DFT results

Task: estimate the r2SCAN+rVV10 result for AgAlSTe (Cc, no. 9).
Answer: cell volume per atom 25 Å³/atom